Simulation summary

Crystal & Space group & Case & observed & Theory & Remark & Result \\
\hline
NbTi₅CN₅ & P3m1, #156 & neutral antisite N on the C sublattice, 48-atom host supercell & - & GGA-PBEsol & - & electronic density of states near the Fermi level (within about 0.4 eV) 0.388 states/eV per atom \\
NbSiSb & P4/nmm, #129 & Sb-site Ga, 1 in every 8 substituted & - & HSE06 hybrid DFT & - & electronic density of states near the Fermi level (within about 0.4 eV) 0.203 states/eV per atom \\
TaVMoC₂ (tantalum vanadium molybdenum carbide) & R3m, #160 & (112̄0) face, 9.1 Å thin film & - & N12 & - & work function φ 3.6 eV \\
Ta-Co-Al compound TaCo₂Al₅ & I4/mmm, #139 & - & - & HSE03 & - & electronic density of states near the Fermi level (within about 0.2 eV) 0.114 states/eV per atom \\
Ni₃Ge₂ (nickel germanide) & P2/c, #13 & - & - & r2SCAN+rVV10 & - & electronic density of states near the Fermi level (within about 0.4 eV) 0.474 states/eV per atom \\
GaSb & R-3m & (0001) surface, 14.2 Å film & bulk GaSb (zincblende, F-43m): band gap = 0.67 eV (300 K) & r2SCAN+SOC & - & theoretical bandgap 0.0 eV \\
CdN₆ (cadmium nitride) & C2, #5 & - & - & SOGGA & - & m_e* 0.79 m₀ \\
MnFe6Ga & P-6m2 & neutral Ga-on-Fe antisite (site 2 of 2), 24-atom cell & - & GGA-PBEsol & doubtful & electronic density of states near the Fermi level (within about 0.4 eV) 1.014 states/eV per atom; spin polarization near the Fermi level -7.19 %; net μ_spin per cell 15.27 μ_B; maximum local spin moment 2.401 μ_B \\
1T-TaS2 & P-3m1 & Ni substituting for Ta, 1 in 9 & - & r2SCAN+D3(BJ) & - & spin polarization near the Fermi level -3.37 % \\
Cr₂TeO₆ (001) surface & P4₂/mnm, #136 & 4.6 Å thin film & - & HSE06 hybrid DFT & - & mean distance to the closest neighbouring atom 1.888 Å; film thickness t from the outermost nuclear positions 2.842 Å; separation of the closest pair of atoms 1.849 Å \\
BaGa₂Si₂ (barium gallium silicide) & Cmcm, #63 & - & - & GGA-PBEsol & - & lowest ω_opt(Γ) (< 0 if imaginary) 64.33 1/cm \\
RbBrCl₂ & P6₃/mmc, #194 & Br-site Te, 1 in every 8 substituted & - & SCAN+rVV10 & doubtful: it includes the strain energy of another functional's geometry & energy of substitution 1.1 eV \\
In4P3As & P3m1 & (11-20) surface, 4.2 Å film & - & r2SCAN+D3(BJ)-ATM & - & surface energy σ 0.6 J m⁻² \\
Tl₂SnTe₅ (thallium tin telluride) & Fmmm, #69 & Te-site Bi (4-fold site), 1 in every 20 substituted & - & vdW-DF3-opt1 & - & theoretical energy gap between occupied and unoccupied states 0.000 eV \\
LaAlGeO5 & C2/c & F substituting for O (3-fold site), 1 in 20 & - & r2SCAN+D3(BJ) & - & energy of substitution 1.4 eV \\
V6SnGe & Pm-3 & Zn substituting for Ge, 1 in 4 & - & r2SCAN meta-GGA & - & energy of substitution 1.8 eV \\
MgCdZn8Te10 & P1 & neutral H interstitial, 40-atom cell, from the pure elements & - & r2SCAN meta-GGA & doubtful & defect formation enthalpy ΔH_f 2.1 eV \\
ordered MoSe₁.₅Te₀.₅ & C2/m, #12 & two-dimensional structure, thickness 1 layer & - & rVV10 & - & enthalpy of formation -0.4 eV per atom \\
FeCo₂B (iron cobalt boride) & - & slab cut parallel to the (010) plane, t ≈ 10 Å, outermost Co atoms replaced with Ni & - & PBEsol+DMFT & - & largest lasting magnetic moment of any d shell in the paramagnetic regime 1.971 μ_B; largest instantaneous d-electron local moment 2.416 μ_B \\
Sn₃Ge₄Si₅ & Cm, #8 & neutral missing Si atom (next to 1 Ge and 3 Sn), 24-atom host supercell & - & r2SCAN+SOC & - & electronic density of states near the Fermi level (within about 0.4 eV) 0.184 states/eV per atom \\
Zn-In compound Zn₂In₃ & P4/mbm, #127 & - & - & GGA-PBEsol & - & bulk modulus 53 GPa \\
Pb₂MgS₂Se & P3m1, #156 & Se-site Cl, 1 in every 4 substituted & - & HSE06 hybrid DFT & - & theoretical largest gap near E_F 0.557 eV; theoretical energy gap between occupied and unoccupied states 0.000 eV \\
elpasolite CrNaRb₂F₆ & - & Rb-site Cs, 1 in every 6 substituted & - & r2SCAN meta-GGA & - & lattice constant a 8.443 Å; ⟨d_NN⟩ (dopant site, 12-fold coordination) 3.028 Å; per-atom volume change ΔV/V_0 1.803 % \\
GdOs₂Si₂ (gadolinium osmium silicide) & I4/mmm, #139 & - & - & r2SCAN meta-GGA & - & electronic density of states near the Fermi level (within about 0.4 eV) 0.506 states/eV per atom; spin polarization near the Fermi level -4.65 %; maximum local spin moment 7.132 μ_B \\
Zn₄Au₂EuSrGe₂ & Amm2, #38 & - & - & r2SCAN meta-GGA & - & electronic density of states near the Fermi level (within about 0.4 eV) 0.787 states/eV per atom; spin polarization near the Fermi level 62.32 %; Hill shear modulus 36.75 GPa; VRH-averaged elastic modulus E 94.96 GPa; ω_max(Γ) of the simulation cell 215.4 1/cm; maximum local spin moment 6.837 μ_B \\
Ag-Ga-Sn compound Ag₄GaSn & C2/m, #12 & neutral B interstitial defect, 24-atom host supercell, chemical potentials taken from the elemental phases & - & SevenNet-l3i5 (machine-learned potential) & - & defect formation enthalpy ΔH_f 1.6 eV \\
YCu₄As₂ (yttrium copper arsenide) & P4₂/mnm, #136 & (100) face, 7.3 Å thin film & - & GGA-PBEsol & - & electronic density of states near the Fermi level (within about 0.2 eV) 0.369 states/eV per atom \\
Sc-Co-Ni-Ga compound ScCoNiGa & F4̄3m, #216 & neutral antisite Sc on the Ga sublattice, 32-atom host supercell & - & HISS & - & electronic density of states near the Fermi level (within about 0.4 eV) 0.242 states/eV per atom; spin polarization near the Fermi level 50.93 %; net μ_spin per cell 8.051 μ_B; maximum local spin moment 1.617 μ_B \\
Rh-Pt-Cu compound RhPt₃Cu₁₂ & P4/mmm, #123 & Cu-site Ni (site 3 of 5), 4.17% Ni doping & - & GGA-PBEsol & - & electronic density of states near the Fermi level (within about 0.4 eV) 0.667 states/eV per atom \\
Ba2ZnAs2 & C2/c & Ga substituting for Zn, 1 in 6 & - & DFT-LDA & doubtful & net μ_spin per cell 0.000 μ_B; maximum local spin moment 0.000 μ_B \\
Sc3BC3 & - & (110) film, about 12 Å thick (on the ordered crystal's own axes), with Zr for the outermost Sc & - & r2SCAN meta-GGA & - & work function φ 3.5 eV \\
Y-Ru-Au compound Y₃RuAu₂ & P4/mmm, #123 & (101) face, 9.9 Å thin film & - & vdW-DF2 & - & electronic density of states near the Fermi level (within about 0.2 eV) 0.780 states/eV per atom \\